crystal & case & functional & remark & Arrhenius activation energy of the reaction from the adsorbed state (250 °C) [eV] & log10 of the rate constant of the reaction from the adsorbed state in s⁻¹ (250 °C) & log10 of the reverse rate constant in s⁻¹ (250 °C) & log10 of the reaction probability per collision (250 °C) \\
\hline
amorphous SiO$_{2}$ with 4.1×10¹⁴ OH/cm² & reaction [C2H2N3]* + Mo(CO)6 → [C2H2N3]Mo(CO)5* + CO at a full inhibitor layer of 1,2,4-triazole (bound by triazole + OH* → C2H2N3* + H2O; 3.4 per nm²), less one molecule per cell,, 1.45 nm² supercell, gas pressure 10 Pa & transition-state theory on ωB97M-V//r²SCAN+rVV10 & not checked against measurements; from a constrained structure, not a true saddle; one patch of a glass that a learned potential made; the slab has a lower form; with estimated vibrations & 1.47 & -2.1 & 2.5 & -12.4 \\